Simulation summary

PBEsol on HSE06 geometries predicts that a vacancy of Ge in rutile GeO2 (space group P42/mnm) (charge 0, spin 1, about Cs symmetry, nucleus: O with 1 O at 1.23 Å, part of the defect and with the most spin) (remark: a lower, rearranged state exists; the state is in doubt; the ground state is unsure) has an isotropic ¹⁷O hyperfine coupling a of -31.2 MHz, an axial ¹⁷O hyperfine coupling b (A∥ = a + 2b) of 50.3 MHz, a quadrupole coupling eQVzz/h of ¹⁷O of -9.00 MHz and a net spin on the atom (in its Voronoi cell) of 1.073 electrons.
B2GP-PLYP-D3(BJ)//ωB97X-D3(BJ) gives the gas-phase dissociative ionization e⁻ + SiMe2(NEt2) → SiMe2 + NEt2⁺ (rearranged) + 2 e⁻ (remark: not checked against measurements) a thermochemical threshold energy at 0 K of 8.01 eV.
scalar-relativistic Hartree-Fock gives the isolated neutral Al–Ta diatomic system (lowest electronic state found, head-on collision, by centre-of-mass energy) (remark: not checked against measurements) a distance of closest approach (at 300 eV) of 0.780 Å, a distance of closest approach (at 1000 eV) of 0.550 Å and a distance of closest approach (at 3000 eV) of 0.3817 Å.
DFT (r2SCAN) gives an In atom (with a share of the trapped electrons; neighbours O at 2.14, 2.16 and 2.19 Å; nearest metal Zn at 2.57 Å; 2.28 Å from the defect) at an O vacancy (charge 0; the missing O was bonded to 1 In, 1 Ga and 2 Zn; nearest metals Zn at 2.1 Å, Ga at 2.2 Å, In at 2.3 Å, Zn at 2.4 Å and Zn at 3.0 Å) in a-InGaZnO4 (low density, 4.75 g/cc) (remark: such values missed their lab check, which had only other elements; a learned potential made the glass) a quadrupole coupling C_Q of ¹¹⁵In of -320 MHz and a field-gradient asymmetry η of 0.73.
r²SCAN+rVV10 predicts that a single Ir adatom at an A-type step on Ir(111) with W in every other edge site (remark: this method missed its lab check on metal adatoms; the added element's arrangement is assumed) has an adsorption energy at the step's foot, from the free atom (negative if bound) of -7.520 eV.
RPBE//rev-vdW-DF2 predicts that N2H4* + F* -> NH2NH* + HF* on Ru (0001) (remark: a lower minimum lies just before the saddle) has an activation barrier from the separately adsorbed reactants of 0.19 eV.
ωB97M-V/SMD//B3LYP-D4 gives Si–H bond scission in Si(OH)3-H by F⁻(aq) (3 further explicit waters, etchant at 1 mol/L, associative path) (remark: this method missed its lab check) a Gibbs energy barrier at 25 °C (largest rise from the reactants or any minimum reached first) of 73.9 kJ/mol, a log10 of the Eyring rate per bond in s⁻¹ (25 °C, 1 mol/L of etchant) of -0.1 and a log10 of the second-order Eyring rate constant per bond in L mol⁻¹ s⁻¹ (25 °C, dilute limit) of -0.1.
PBE0-D3(BJ)/SMD//B3LYP-D4 with no outer waters and a literature proton hydration energy gives the aqueous half-reaction [Cu(C2H4N4)(H2O)5]²⁺ + e⁻ ⇌ [Cu(C2H4N4)(H2O)2]⁺ + 3 H2O (ligand, in any protonation state: 3-amino-1,2,4-triazole) (remark: the same calculation in ωB97M-V/SMD missed its lab check; the method's mean absolute error on like measurements is 0.38 V) a standard reduction potential vs SHE of 0.66 V.
HSE06 ΔSCF on r²SCAN+rVV10 geometries gives a C atom (in C5H8O2; bonded to 3 H and C; one of 2 alike) of reacted acetylacetone (enol) (turned into C6H11O2 (with CH3 from the slab, on Si)) on (101) face of alpha-cristobalite SiO2 with 2.4 O-bound trimethylsilyl groups and 2.4 OH groups per square nanometre (coverage 0.61 per nm²) (remark: its lab check passed, but had no case like this; one of several forms of this termination; other products may be lower) a core-level C 1s binding energy (from the vacuum level of the adsorbate-free surface, calibrated to one measured line) of 289.40 eV.
r²SCAN molecular dynamics predicts that one impact of a neutral 14.3 eV Xe atom on bare Pt(111) slab (incident at 45° from the normal, on a line that passes 0.94 Å from Pt at the top and 1.90 Å from Pt at the top, slab at 0 K) (remark: one trajectory, not a mean) has a greatest depth of the Xe (below the host's highest atom, negative above it) of -1.58 Å, a closest approach of the projectile to any Pt atom of 2.06 Å and a greatest recoil energy of any of the slab's Pt atoms of 3.36 eV.
harmonic transition-state theory on RPBE//rev-vdW-DF2 predicts that the decomposition of surface-bound CHOH to surface-bound COH and hydrogen adatom on Co(0001) (remark: no saddle was found on the path) has a log10 of the forward rate constant in s⁻¹ (200 °C) of 12.0, a log10 of the forward rate constant in s⁻¹ (300 °C) of 12.4, a log10 of the forward rate constant in s⁻¹ (400 °C) of 12.6 and a log10 of the backward rate constant in s⁻¹ (300 °C, per site at unit coverages) of 5.6.
DFT (r2SCAN) gives C interstitial at the asymmetric Σ27 (1 -4 1)/(-11 -4 5) grain boundary in fcc Cu (35.4° misorientation) (site ranked 3 of 65 from the most stable by a learned potential, 1.23 solute atoms per nm²) a shortest C-Cu distance of 2.01 Å, a Bader charge of the C solute of -1.03 e and a Voronoi volume of the C solute of 7.7 Å³.
RPBE//rev-vdW-DF2 gives SiHF3(ads) → SiF3(ads) + H(ads) on Si-terminated RhSi(011) (MnP type, axes b < a < c) (remark: not checked against measurements) a reaction energy (each species adsorbed separately) of -0.64 eV.
rev-vdW-DF2 predicts that CH2CHCH adsorbed on Si-terminated CoSi2(111) has a net Bader charge on the adsorbate of -1.33 e, a work function change on adsorption (one adsorbate per 1.12 nm²) of -0.47 eV and a highest harmonic wavenumber of the adsorbate of 3047 cm-1.
DD-RSH-CAM predicts that a Hf substitutional on Al (Hf_Al) in corundum (alumina) (remark: a charge may not be stable; a further charge may be stable; this method missed its lab check) has a lowest stable charge of -5 e.
RPBE on r²SCAN+rVV10 geometries gives one Pd atom on free-standing monolayer h-BN with a single B vacancy, at 2% biaxial tension (remark: the same calculation in r2SCAN+rVV10 missed its lab check) a binding energy (at its deepest site, against the free atom, positive if bound) of 4.85 eV, an energy relative to the free atom (at the transition state for passing through) of -3.41 eV, an energy relative to an adatom on the pristine sheet (at its deepest site) of -4.29 eV and an energy relative to an adatom on the pristine sheet (at the transition state for passing through) of -2.84 eV.